First-principles data

silicon–hydrogen bond hydrolysis by liquid water for silicon modeled as a Si(SiH3)3-H cluster, 3 additional explicit water molecules, pure water, associative mechanism | r²SCAN-D4/SMD//B3LYP-D4 (remark: this method missed its lab check) | Gibbs energy barrier at 25 °C (largest rise from the reactants or any minimum reached first): 123.5 kJ/mol | log10 of the Eyring rate per bond in s⁻¹ (25 °C, in pure water): -8.8
low-density amorphous InGaZnO4 (5.53 g/cm³) with one O atom replaced by F, on a threefold O site with Ga (1.81, 1.90 Å) and In (2.14 Å) neighbors in the defect-free host, Fermi energy at the conduction band edge, with respect to ½F2 and ½O2 | r2SCAN (remark: a learned potential made the glass; not checked against measurements; one site in one model; in a larger cell the conduction band may take its electrons; includes a lasting rearrangement of the glass) | formation energy (charge -1): 0.68 eV
a-Al2O3 with an OH site density of 7.2 sites/nm², inhibitor layer of hexafluoroacetylacetone (enol) (bound by Hhfac + OH* → C5HO2F6* + H2O), 1.11 nm² surface unit cell, packing density 0.9 molecules/nm² | r²SCAN+rVV10 (remark: one patch of a glass that a learned potential made; the slab has a lower form) | mean length of the O-Al bonds to the surface: 1.80 Å | mean Bader charge of a molecule's largest adsorbed fragment: -0.92 e | change in the cell's dipole moment from the uninhibited surface (positive if its positive end points outward): -0.07 e Å
the reaction HCO* → CH* + O* on N/Ti-terminated TiN(100) | optB88-vdW//rev-vdW-DF2 (remark: the same calculation in rev-vdW-DF2 missed its lab check) | activation barrier from the adsorbed reactant: 0.73 eV
the gas-phase dissociation InMe(OEt) → In(OEt) + CH3 | r²SCAN-D4//ωB97X-D3(BJ) (remark: not checked against measurements) | bond dissociation energy at 0 K: 0.64 eV
elementary step *SiOC(CF3)(CHC(CF3)(O)) → *hfac + *Si over Ir(111), hfac: hexafluoroacetylacetonate | r²SCAN+rVV10//rev-vdW-DF2 (remark: the same calculation in rev-vdW-DF2 missed its lab check) | activation barrier from the adsorbed reactant: 0.93 eV
pair of neutral Ba and Tl atoms in vacuum, lowest-lying state found, taken as positive with the positive pole at Tl | scalar-relativistic r²SCAN | dipole moment (1.5 Å apart): -7.12 D | dipole moment (1.6 Å apart): -7.43 D | dipole moment (1.8 Å apart): -7.65 D | dipole moment (2 Å apart): -7.73 D | dipole moment (2.2 Å apart): -1.26 D | dipole moment (2.4 Å apart): -1.87 D
dissociation step H2(a) → 2 H(a) over Mo(110) with an adlayer of 2.9 (CH3)3CN per nm², lateral cell area: 1.75 nm² | RPBE//rev-vdW-DF2 (remark: an adsorbed state may be short-lived; it may split as it lands) | activation barrier from the adsorbed reactant: 0.05 eV